Calculated properties

When Sb$_{Si}$ in hexagonal V$_5$Si$_3$ (1 out of 12) is calculated with r²SCAN+rVV10 (remark: doubtful), the substitution energy is 1.91 eV.

We ran HSE06 hybrid DFT on Cu substituting for Rh (14-fold site) in Rh3NiAl4 [P4/mmm] (1 in 12) and found that its substitution energy is 2.35 eV.

When Sc$_{Ta}$ (next to 5 Se and 1 Te) in Ta$_2$W$_2$Se$_7$Te [#6] (1 out of 4) is calculated with DFT-LDA (remark: doubtful: it includes the strain energy of another functional's geometry), the substitution energy is -0.52 eV.

When In substituting for Hg (site 1 of 3) in MgHg3Zn2Te6 [P3m1] (1 in 9) is calculated with r2SCAN meta-GGA (remark: doubtful), the substitution energy is 0.08 eV.

We ran vdW-DF3-opt1 on Re$_{Pt}$ in L12 TiPt$_3$ [#221] (1 out of 24) (remark: doubtful: it includes the strain energy of another functional's geometry) and found that its substitution energy is 0.77 eV.

We ran r2SCAN meta-GGA on Zn$_{Al}$ (site 3 of 3) in intermetallic SrAl$_{12}$ [#12] (1 out of 24) and found that its substitution energy is -0.03 eV.

We ran DFT (PBEsol) on P$_{Cu}$ in chalcopyrite CuAlS$_2$ (1 out of 8) and found that its substitution energy is 3.00 eV.

We ran PET-MAD-S 1.6 (machine-learned potential) on Ag substituting for Cu (site 1 of 2) in Sr2Cu3O5 [Cmmm] (1 in 12) and found that its substitution energy is 1.03 eV.

We ran MACE-MPA-0 (machine-learned potential) on Sc substituting for Ba (site 2 of 2) in BaTiO3 [C2221] (1 in 6) and found that its substitution energy is 0.00 eV.

When C$_{N}$ (site 2 of 5) in In$_3$Ga$_3$N$_5$As [#156] (1 out of 20) is calculated with r2SCAN meta-GGA, the substitution energy is 2.02 eV.

When Al$_{Re}$ in K$_4$Re$_2$OCl$_{10}$ [#69] (1 out of 4) is calculated with DFT (PBEsol) (remark: not the ground state), the substitution energy is -3.66 eV.

We ran DFT (PBEsol) on P$_{C}$ in lanthanum lead carbide (La$_5$Pb$_3$C) [#193] (1 out of 4) and found that its substitution energy is -2.95 eV.

When As substituting for Te in Mg2CdHgTe4 [I-4] (1 in 16) is calculated with r2SCAN meta-GGA, the substitution energy is 1.76 eV.

When Hg$_{Al}$ in 211 MAX phase Ta$_2$AlC (1 out of 8) is calculated with MACE-MPA-0 (machine-learned potential), the substitution energy is 1.37 eV.

When Pb$_{In}$ (site 4 of 8) in In$_4$TeSe$_2$S [#6] (1 out of 16) is calculated with PET-OMat-S+D3(BJ) (machine-learned potential), the substitution energy is 1.07 eV.

When N$_{O}$ (site 2 of 3) in strontium titanium lead oxide (Sr$_2$TiPbO$_6$) [#14] (1 out of 24) is calculated with AM05 (remark: doubtful: it includes the strain energy of another functional's geometry), the substitution energy is 4.76 eV.

We ran PET-OMat-S (machine-learned potential) on Cd$_{Cu}$ in CuBC$_4$N$_4$ [#215] (1 out of 4) and found that its substitution energy is -0.16 eV.

When Be substituting for Ag in L12 Pt3Ag [Pm-3m] (1 in 8) is calculated with DFT (PBEsol), the substitution energy is -1.07 eV.

When Au$_{Pb}$ in cesium lead chromium chloride (Cs$_2$PbCrCl$_6$) [#87] (1 out of 4) is calculated with DFT (PBEsol), the substitution energy is 1.65 eV.

When Al$_{Zn}$ (site 1 of 2) in monoclinic ZnP$_2$ (1 out of 8) is calculated with optB86b-vdW (remark: doubtful: it includes the strain energy of another functional's geometry), the substitution energy is 0.24 eV.

When In substituting for Au in A15 Ta3Au [Pm-3n] (1 in 8) is calculated with HSE06 hybrid DFT, the substitution energy is 0.27 eV.

When Sb$_{Ge}$ (next to 2 Ni and 1 Pt) in zirconium platinum nickel germanide (Zr$_2$PtNiGe$_4$) [#6] (1 out of 16) is calculated with r2SCAN meta-GGA (remark: doubtful: it includes the strain energy of another functional's geometry), the substitution energy is 0.22 eV.

When Bi$_{Te}$ (4-fold site) in Ca$_2$NiTe$_4$O$_{10}$Cl$_2$ [#2] (1 out of 8) is calculated with r2SCAN meta-GGA, the substitution energy is 0.39 eV.

We ran r2SCAN meta-GGA on Li$_{Al}$ (11-fold site) in δ-Pd$_2$Al$_3$ (1 out of 18) (remark: doubtful) and found that its substitution energy is 0.82 eV.

We ran MACE-MPA-0 (machine-learned potential) on Ga$_{Tl}$ (10-fold site) in intermetallic Sr$_5$Tl$_3$ [#69] (1 out of 12) and found that its substitution energy is 0.31 eV.

We ran AM05 on Sn$_{Rh}$ in Rh (1 out of 27) (remark: doubtful: it includes the strain energy of another functional's geometry) and found that its substitution energy is -0.44 eV.

We ran HSE06 hybrid DFT on Ca$_{Ba}$ in barium copper phosphide (Ba$_2$Cu$_6$P$_3$) [#189] (1 out of 6) and found that its substitution energy is 0.71 eV.

When Au$_{Pd}$ in cesium palladium antimonide (Cs$_2$PdSb$_2$) [#15] (1 out of 6) is calculated with DFT (PBEsol) (remark: doubtful), the substitution energy is 0.60 eV.

When Pd substituting for Ni in FePtNi2 [P4/mmm] (1 in 16) is calculated with DFT (PBEsol), the substitution energy is 0.23 eV.

When Au$_{Rh}$ (site 2 of 2) in intermetallic NbRh [#10] (1 out of 12) is calculated with mBEEF (remark: doubtful: it includes the strain energy of another functional's geometry), the substitution energy is 0.29 eV.

When Pt substituting for Pd (site 2 of 3) in Pd3Cu3In2 [Pmmm] (1 in 12) is calculated with SevenNet-l3i5 (machine-learned potential), the substitution energy is -0.15 eV.

When Cd$_{Hg}$ in Cu$_2$HgSiSeTe$_3$ [#8] (1 out of 4) is calculated with r²SCAN+D4, the substitution energy is -0.70 eV.